* LaZrPd2 (space group P4/mmm): r2SCAN crystallographic density Dx 8.533 g cm⁻³, average distance from each atom to its closest neighbor 2.939 Å, cell length a 3.402 Å, cell parameter along the c axis 7.446 Å, mean distance d_avg of the 8 nearest atoms from the Zr site 2.820 Å
* LiSe₈ (space group P-1): rVV10 crystallographic density Dx 4.438 g cm⁻³, average distance from each atom to its closest neighbor 2.297 Å, cell length a 5.477 Å, b 7.183 Å, cell parameter along the c axis 7.397 Å, mean first-shell distance ⟨R⟩ for the Se site 2.259 Å
* ScZrSiGeAs₂ (space group Pmm2): r2SCAN crystallographic density Dx 5.734 g cm⁻³, average distance from each atom to its closest neighbor 2.685 Å, avg. distance from Ge to its 8 NNs 2.753 Å, avg. distance from Si to its 8 NNs 2.753 Å
* ordered Hf₀.₇₅Zr₀.₂₅B (space group Cm): r2SCAN crystallographic density Dx 10.64 g cm⁻³, average distance from each atom to its closest neighbor 2.213 Å, cell length a 7.040 Å, b 6.464 Å, cell parameter along the c axis 4.922 Å, conventional unit cell angle β 110.9 degrees
* Ta2SiGe (space group Cmmm): r2SCAN crystallographic density Dx 11.91 g cm⁻³, average distance from each atom to its closest neighbor 2.584 Å, cell length a 3.581 Å, b 4.744 Å, cell parameter along the c axis 7.592 Å, mean distance d_avg of the 12 nearest atoms from the Ta site 2.873 Å
* LaAgNiZn (space group R3m): r2SCAN crystallographic density Dx 7.589 g cm⁻³, average distance from each atom to its closest neighbor 2.683 Å, cell length a 4.350 Å, cell parameter along the c axis 14.86 Å, mean distance d_avg of the 10 nearest atoms from the Ag site 2.878 Å
* BaAl₂Se₄ (space group I422): r2SCAN crystallographic density Dx 4.130 g cm⁻³, average distance from each atom to its closest neighbor 2.544 Å, cell length a 8.125 Å, cell parameter along the c axis 6.179 Å, mean distance d_avg of the 8 nearest atoms from the Ba site 3.423 Å; vs experiment: BaAl2Se4 (P4/nnc): density = 4.18 g/cm³ (directly measured density)
* Ba₆ZrSe₈ (space group Fm-3m): r2SCAN crystallographic density Dx 4.631 g cm⁻³, average distance from each atom to its closest neighbor 3.030 Å, cell length a 13.04 Å, mean nearest-neighbour (NN) separation for selenium 2.890 Å
* rock-salt GaN (space group Fm-3m), -1% uniaxial strain along [001]: r2SCAN crystallographic density Dx 7.401 g cm⁻³, average distance from each atom to its closest neighbor 2.091 Å, shortest N–neighbor distance in the first coordination shell 2.091 Å, maximum distance from N to its first-shell neighbors 2.119 Å, average Poisson strain 0.334 %; vs experiment: unstrained GaN (P63mc): density = 6.1 g/cm³ (298 K)
* MnNiGa (space group P6₃/mmc): PBEsol crystallographic density Dx 8.371 g cm⁻³, average distance from each atom to its closest neighbor 2.412 Å, cell length a 4.066 Å, cell parameter along the c axis 5.082 Å, mean distance d_avg of the 11 nearest atoms from the Ni site 2.558 Å
* NiSnO2 (space group P63/mmc): r2SCAN (remark: not the ground state) crystallographic density Dx 6.917 g cm⁻³, average distance from each atom to its closest neighbor 2.047 Å, cell length a 3.076 Å, cell parameter along the c axis 12.27 Å, mean distance d_avg of the 6 nearest atoms from the Ni site 2.044 Å
* MgTiIrTl (space group F-43m): r2SCAN crystallographic density Dx 11.45 g cm⁻³, average distance from each atom to its closest neighbor 2.806 Å, cell length a 6.479 Å, mean distance d_avg of the 8 nearest atoms from the Tl site 2.806 Å
* LaY3Sc4Sb4 (space group I4mm): r2SCAN crystallographic density Dx 5.609 g cm⁻³, average distance from each atom to its closest neighbor 3.092 Å, cell length a 6.201 Å, cell parameter along the c axis 16.52 Å, avg. distance from Y to its 5 NNs 3.193 Å, avg. distance from La to its 5 NNs 3.204 Å
* Sc₂ZrMg (space group Pmmm): PBEsol crystallographic density Dx 3.743 g cm⁻³, average distance from each atom to its closest neighbor 3.116 Å, cell length a 3.184 Å, b 4.431 Å, cell parameter along the c axis 6.459 Å, mean distance d_avg of the 12 nearest atoms from the Mg site 3.209 Å
* Ga₂BAlN₃Sb (space group Pm): r2SCAN crystallographic density Dx 5.464 g cm⁻³, average distance from each atom to its closest neighbor 1.846 Å, cell length a 5.407 Å, b 3.309 Å, cell parameter along the c axis 5.794 Å, conventional unit cell angle β 91.26 degrees
* CuAl₃Ga₂O₈ (space group Imm2): r2SCAN crystallographic density Dx 5.067 g cm⁻³, average distance from each atom to its closest neighbor 1.874 Å, cell length a 5.692 Å, b 5.827 Å, cell parameter along the c axis 8.140 Å, avg. distance from Ga to its 4 NNs 1.959 Å
* defect stannite cadmium indium telluride: r2SCAN crystallographic density Dx 5.593 g cm⁻³, average distance from each atom to its closest neighbor 2.826 Å, cell length a 6.283 Å, cell parameter along the c axis 12.82 Å, mean distance d_avg of the 3 nearest atoms from the Te site 2.831 Å; vs experiment: CdIn2Te4 (defect chalcopyrite, I-4): density = 5.9 g/cm³
* TaWTi₂S₈ (space group P3m1): r2SCAN+D3(BJ) crystallographic density Dx 5.230 g cm⁻³, average distance from each atom to its closest neighbor 2.431 Å, cell length a 3.282 Å, cell parameter along the c axis 24.41 Å, mean distance d_avg of the 6 nearest atoms from the Ti site 2.420 Å
* MgYZn2Ga (space group I-4m2): r2SCAN crystallographic density Dx 5.444 g cm⁻³, average distance from each atom to its closest neighbor 2.628 Å, cell length a 4.160 Å, cell parameter along the c axis 11.06 Å, mean distance d_avg of the 8 nearest atoms from the Ga site 2.776 Å
* SnZnS₂ (space group P-3m1): r2SCAN crystallographic density Dx 5.046 g cm⁻³, average distance from each atom to its closest neighbor 2.663 Å, cell length a 3.778 Å, cell parameter along the c axis 6.607 Å, mean distance d_avg of the 12 nearest atoms from the Zn site 3.101 Å
* InLa2 (space group Cmcm): PBEsol crystallographic density Dx 6.890 g cm⁻³, average distance from each atom to its closest neighbor 3.303 Å, cell length a 3.988 Å, b 17.24 Å, cell parameter along the c axis 5.505 Å, mean distance d_avg of the 12 nearest atoms from the In site 3.562 Å
* Ba4Ca3ScSb4 (space group I-42m): PBEsol crystallographic density Dx 4.817 g cm⁻³, average distance from each atom to its closest neighbor 3.256 Å, cell length a 6.865 Å, cell parameter along the c axis 17.58 Å, avg. distance from Ca to its 8 NNs 3.303 Å, avg. distance from Sc to its 8 NNs 3.247 Å
* Pd5Mn (space group Cmmm): r2SCAN crystallographic density Dx 10.92 g cm⁻³, average distance from each atom to its closest neighbor 2.744 Å, cell length a 3.892 Å, b 11.76 Å, cell parameter along the c axis 3.904 Å, mean distance d_avg of the 12 nearest atoms from the Mn site 2.751 Å
* TaNbZnNi (space group P4mm): r2SCAN crystallographic density Dx 11.02 g cm⁻³, average distance from each atom to its closest neighbor 2.606 Å, cell length a 2.800 Å, cell parameter along the c axis 7.647 Å, mean distance d_avg of the 9 nearest atoms from the Zn site 2.664 Å